Calculated properties

Within r2SCAN meta-GGA, a Ga atom (bonded to 4 O; 3.72 Å from the defect) at an O vacancy (charge +2; the missing O was bonded to 2 Ga and 2 Zn; nearest metals Ga at 2.1 Å, Zn at 2.2 Å, Zn at 2.3 Å, Ga at 2.3 Å and In at 3.4 Å) in amorphous InGaZnO4 (cooled at 3 K/ps) (remark: such values missed their lab check; a learned potential made the glass) is found to have a ⁷¹Ga quadrupolar coupling constant C_Q of 17.3 MHz and an asymmetry parameter of the nuclear quadrupole interaction of 0.50.
Within HSE06-D3(BJ)//r²SCAN+rVV10, the reaction Zr* + 4 F* + 3 NH3(g) → Zr vacancy + ZrF(NH2)3(g) + 3 HF(g) at a top Zr atom (originally bonded to 6 F) on β-phase ZrF4(100) (simulation cell with a 1.54 nm² cross-section parallel to the surface) (remark: r2SCAN+rVV10 missed its lab check on which materials etch) is found to have a ΔE_rxn per atom removed (overall reaction) of 6.73 eV.
Pt (Fm-3m) (fully relaxed (001)[100] shear deformation) was studied in r2SCAN meta-GGA (remark: this method missed its lab check; a lower, probably false magnetic state was set aside; so low a stress is rough, and there may be a later peak; sensitive to the electronic smearing), where its τ_ideal (true shear stress, first peak) equals 1.45 GPa and its ratio of ideal shear strength to shear modulus equals 0.028.
Within r²SCAN+rVV10, Sn on W's site in free-standing monolayer 2H-WS2 (remark: such values missed their lab check) is found to have a (-2/-1) level relative to the valence band maximum of 1.98 eV, a (-2/-1) level's depth below the conduction band minimum of 0.00 eV and an ε(-1/-2) − E_vac of -3.98 eV.
Within DFT (PBEsol), Σ3 [1-10] tilt ATGB in fcc Ir with (441) and (225) terminating planes (remark: the same calculation in r2SCAN missed its lab check) is found to have a σGB (grain boundary energy) of 0.984 J/m^2.
the gas-phase reaction Ru(MeCp)2 → Ru(cyclo[C(CH2)CHCHCHCH])(MeCp) + H was studied in a collision-limit estimate on CCSD(T)//PBE0-D3(BJ) with Lindemann falloff (remark: not checked against measurements), where its log10 of the upper limit to the rate constant in s⁻¹ at 300 °C in 100 Pa of N2 equals -18.3.
A suspended (110)-oriented film, 0.63 nm in thickness, of RuAl (Pm-3m) (3 atomic layers thick, top surface covered by an ordered oxygen overlayer at 7.9 atoms nm⁻², T = 300 K, current ∥ [1-10]) was studied in PBEsol on rescaled r²SCAN geometries (remark: not checked against measurements; functionals differ widely on its moments), where its conductance per unit width in the ballistic limit (Fermi energy shifted by -0.2 eV) equals 6.64 G₀/nm, its conductance per unit width in the ballistic limit (Fermi energy shifted by -0.1 eV) equals 6.91 G₀/nm, its conductance per unit width in the ballistic limit (Fermi energy shifted by +0.1 eV) equals 6.25 G₀/nm and its conductance per unit width in the ballistic limit (Fermi energy shifted by +0.2 eV) equals 5.47 G₀/nm.
Within transition-state theory on r²SCAN+rVV10, the reaction Si-N + H2O → Si-OH + H-N of one molecule with one Si-N bond in amorphous-phase Si2N2O (attack on the Si of an SiN4 unit at one 1.79 Å bond chosen for a low saddle point, leaving N shared by 3 Si at 93° and 156° to that bond) (remark: not checked against measurements; a learned potential made the glass; no tunnelling or back reaction) is found to have a log₁₀(k0/s⁻¹) at 900 °C, with the zero-point term absorbed into the prefactor k0 of 12.7.
A C atom (in C3H9Si; bonded to 3 H and Si; one of 3 alike) of the adsorbed product of the step SiMe3Cl → SiMe3* + Cl* on adsorbate-free Si(100) with buckled Si-Si dimers in a p(2×2) arrangement (at a coverage of 0.85/nm²) was studied in PBEsol ΔSCF on r²SCAN+rVV10 geometries (remark: its lab check passed, but had no case like this; the product may have lower forms), where its C 1s XPS binding energy referred to the vacuum level of the surface before adsorption and calibrated to a single measured peak equals 289.00 eV.
Within optB88-vdW//rev-vdW-DF2, CH3NH2(ads) → CH2NH2(ads) + H(ads) on Si-terminated NbSi2(10-12) (remark: the same calculation in rev-vdW-DF2 missed its lab check) is found to have an ETS relative to the gas-phase reactant of 0.37 eV.
Within DFT (PBEsol), the coincidence interface of NiAl(110) with O-terminated α-quartz SiO2(0001) (15:8 lattice match, 30° rotation, strains of 2.9% and 0.8% in SiO2) (remark: the same calculation in r2SCAN missed its lab check; an idealized interface; a lower structure may exist; the partner has distorted; the bare oxygen-rich face may have a lower form) is found to have a work of adhesion (W_adh) of 4.76 J/m^2.
the gas-phase reaction Al(C2H5)2Br → Al(C2H5) + CH3CH2Br was studied in ωB97M(2)//PBE0-D3(BJ) (remark: not checked against measurements), where its ΔHr(T = 298 K) equals 314.5 kJ mol⁻¹.
Within PBE0-D3(BJ)/SMD//B3LYP-D4 with no outer waters and a literature proton hydration energy, [NbO(C3H2O4)(OH)(H2O)2] = [NbO(C3H2O4)(OH)2(H2O)]⁻ + H⁺ in aqueous solution (ligand, in any protonation state: malonate) (remark: the same calculation in ωB97M-V/SMD missed its lab check; the method's mean absolute error on like measurements is 4.1 log units) is found to have a dissociation constant (pKa, 25 °C) of -0.4.
Within RPBE-D3//r²SCAN+rVV10, AlMe3 adsorbed on α-cristobalite SiO2(101) with 4.9 single silanols per nm² (molecular adsorbate, areal density 0.61 nm⁻²) (remark: the same calculation in r2SCAN+rVV10 missed its lab check; counts from the monomer, though the vapour can be largely dimers) is found to have a binding energy to the surface (negative if bound) of -0.87 eV.
The reaction Zn(THF)* + THF(g) → Zn(THF)2* at a top Zn atom (originally bonded to 4 F and 1 O) on fluorinated wurtzite ZnO(10-10), with 11.9 F per nm² (1.34 nm² cell) was studied in rev-vdW-DF2//r²SCAN+rVV10 (remark: not checked against measurements; the surface is metastable, as it has a lower form), where its ligand-uptake reaction energy equals -0.92 eV.
Within B3LYP-D4/C-PCM, the first transition state in the aqueous cleavage of the Si-O bond of Si(OH)-O at a bridgehead of the cage Si(OSiH2O)3SiH (a cluster model of SiO2) by F⁻ (3 further explicit waters, etchant at 1 mol/L, associative path; at this point: Si-F forms) is found to have a Si-O bond distance (bond to the leaving group) of 1.674 Å, an imaginary-mode frequency νi (magnitude) of 157 cm^-1, an interatomic distance r(Si-F) for the developing bond of 2.312 Å and a ∠(forming bond, bond to LG) of 176 °.
Within harmonic transition-state theory on r²SCAN+rVV10//rev-vdW-DF2, the decomposition of surface-bound MoI2 to surface-bound MoI and I on Mo(110) with 6.2 coadsorbed O atoms per nm² (1.12 nm² of surface per periodic cell) (remark: the same calculation in rev-vdW-DF2 missed its lab check on clean surfaces' barriers; the layer rearranges into a higher form than its reference, and a lower one may exist) is found to have a decadic logarithm of the forward rate coefficient in s⁻¹ at 200 °C of 7.3, a decadic logarithm of the forward rate coefficient in s⁻¹ at 300 °C of 8.2, a decadic logarithm of the forward rate coefficient in s⁻¹ at 400 °C of 8.9 and a 300 °C reverse rate constant per site at unit coverages, log10(k/s⁻¹) of 11.5.
Experiment gives PtSi (Pnma) a work function of 4.97 eV. Within RPBE//rev-vdW-DF2, PtSi(101) surface (Pnma) (outer planes as cut: Si/Si/Si/Pt at depths of 0.0/0.8/1.5/1.6 Å, axes: 5.7 × 3.6 × 6.0 Å) (remark: not checked against measurements) is found to have an electron work function of 4.4 eV.
the addition reaction MoO2Br2 + H2 → MoH(O)(OH)Br2 in the gas phase was studied in ωB97X-D3(BJ), where its H–H distance of the broken bond in the product equals 3.65 Å, its H–H Mayer bond order in the product (cleaved bond) equals 0.00, its r_Mo–H (new bond, product geometry) equals 1.66 Å, its Mayer bond order of the new Mo-H bond in the product equals 0.89, its r_H–O (new bond, product geometry) equals 0.97 Å and its Mayer bond order of the new H-O bond in the product equals 0.94.
the BBr2 + Br⁻ channel of DEA to gaseous BBr3 was studied in B2GP-PLYP-D3(BJ)//ωB97X-D3(BJ) (remark: not checked against measurements), where its thermodynamic energy threshold E_thr at 0 K equals 0.96 eV.
Within r²SCAN molecular dynamics, one impact of a neutral 15 eV Ar atom on bare monoclinic HfO2(-111) (incident along the normal, on a line that passes 0.80 Å from O 1.2 Å below the top and 1.59 Å from Hf 1.2 Å below the top, slab at 0 K, depths below the host's highest atom, negative above it) (remark: the total energy wasn't well conserved; one trajectory, not a mean) is found to have a substrate kinetic energy Ek at 227.7 fs of 5.29 eV.
Within harmonic transition-state theory on RPBE//rev-vdW-DF2, the reaction Al(dmap)(CH3)* → Al(CH3)* + dmap* on Ni(111) (dmap: 1-dimethylamino-2-propoxide) is found to have a decadic logarithm of the forward rate coefficient in s⁻¹ at 200 °C of -1.6, a decadic logarithm of the forward rate coefficient in s⁻¹ at 300 °C of 0.9, a decadic logarithm of the forward rate coefficient in s⁻¹ at 400 °C of 2.6 and a 300 °C reverse rate constant per site at unit coverages, log10(k/s⁻¹) of 6.1.
an isolated system of one neutral germanium atom and one neutral osmium atom (vs. Ecm, classical scattering on the repulsive part of V(r), lowest state found) was studied in scalar-relativistic r²SCAN (remark: not checked against measurements), where its diffusion cross-section Q⁽¹⁾ at E = 100 eV equals 4.58 Å², its diffusion cross-section Q⁽¹⁾ at E = 300 eV equals 2.97 Å², its diffusion cross-section Q⁽¹⁾ at E = 1000 eV equals 1.69 Å² and its diffusion cross-section Q⁽¹⁾ at E = 3000 eV equals 0.952 Å².
Within DFT (PBEsol), an ordered substitutional alloy with Sn occupying 1/16 of the C sites in C (Fd-3m) (neutral C15Sn supercell, space group F-43m, uniaxial tension along [111], all other stress components relaxed) (remark: not checked against measurements; earlier instabilities weren't tested) is found to have an ideal tensile strength (first maximum of the true stress) of 18.5 GPa and an engineering strain corresponding to the ideal tensile strength of 5.5 %.
A defect pair of Ga-site Ge and a Ga vacancy in β-Ga2O3 (charge 0, spin 1, on the Ga site with 4 O at a mean 1.84 Å and the Ga site with 4 O at a mean 1.84 Å, about C2h symmetry, nucleus: Ga with 4 O at 1.83 to 1.86 Å, 4.28 Å from the atom with the most spin, mean of 2 alike) was studied in HSE06 hybrid DFT (remark: the isotropic part lacks core polarization), where its ⁶⁹Ga principal hyperfine coupling constant (smallest in magnitude) equals -1.68 MHz, its ⁶⁹Ga A-tensor eigenvalue of intermediate magnitude equals -2.09 MHz and its ⁶⁹Ga principal hyperfine coupling constant (largest in magnitude) equals -2.20 MHz.
In experiments on IrO2 (P42/mnm), the formation enthalpy is -242 kJ/mol (tetragonal). Within PBEsol on rescaled r²SCAN geometries, IrO2 (P4_2/mnm) is found to have a formation energy of -0.8 eV/atom.
the breaking of the Si–O bond by aqueous HF plus H3O⁺ in a Si(NH2)3-OSiH3 cluster representing silicon oxynitride (3 additional explicit water molecules, 1 M preassociated etchant, associative pathway) was studied in ωB97M-V/SMD//B3LYP-D4 (remark: this method missed its lab check; the change with temperature is unreliable; probably overstates the barrier, as another protonated group would leave first), where its free energy of activation ΔG_act (80 °C, max. rise from reactants or any prior minimum, even off-path) equals 98.5 kJ mol⁻¹ and its common logarithm of the transition-state theory (TST) rate per bond per second with 1 molar pre-associated etchant at 80 °C equals -1.7.
Within CCSD(T)//ωB97X-D3(BJ), the gas-phase ion-pair formation e⁻ + iBu → CH3CH(CH)CH3⁺ (rearranged) + H⁻ + e⁻ (parent molecule: isobutyl radical) (remark: not checked against measurements) is found to have a thermodynamic energy threshold E_thr at 0 K of 9.69 eV.
Ni at the Σ7 (21-30)[0001] STGB of Ru (hcp) (substitutional solute on the Ru site, 1.64 atoms nm⁻²) was studied in r²SCAN + Landauer transport (remark: this method missed its lab check on pure metals' clean boundaries; may not be converged), where its ΔγGB (specific resistance change from the clean GB) equals -0.005 fΩ m², its area-normalized resistance equals 0.571 fΩ m², its mean probability of electron backscattering at the interface equals 45.5 % and its ballistic Landauer conductance per unit area equals 0.7984 ×10¹⁵ S/m².
Within r²SCAN+rVV10, the reaction [C4H9S]* + HfCl4 → Cl* + [C4H9S]HfCl3 at a full inhibitor layer of butanethiol (bound by BuSH → C4H9S* + ½ H2; 6.1 per nm²), less one molecule per cell, on clean Co(0001) (cell footprint 1.47 nm²) (remark: not checked against measurements; from a constrained structure, not a true saddle; the products lie above the transition state; the top may be a constrained point on the way into the layer) is found to have a transition-state level, with the zero of energy at the separated reactants of 0.04 eV.
the (221)[1-10] symmetrical tilt grain boundary in TiO2 with the rutile structure was studied in r2SCAN meta-GGA (remark: may depend on the cell's size), where its r_max of interstitial sites (site centre to nearest nucleus) equals 2.26 Å.
A Ga atom (bonded to 4 O; 3.32 Å from the defect) at an O vacancy (charge 0; the missing O was bonded to 1 In and 2 Ga; nearest metals Ga at 1.6 Å, Ga at 1.7 Å, In at 2.0 Å, Ga at 3.0 Å and Ga at 3.3 Å) in amorphous InGaZnO_x (In/Ga/Zn molar ratio 1/4/1) was studied in r2SCAN meta-GGA (remark: not checked against measurements; a learned potential made the glass; with the core hole its sign may differ), where its Ga 1s BE shift (initial state only) vs. mean Ga BE of the defect-free film equals 0.11 eV and its initial-state Ga 1s core-level binding energy shift relative to the same atom in the defect-free structure equals -0.01 eV.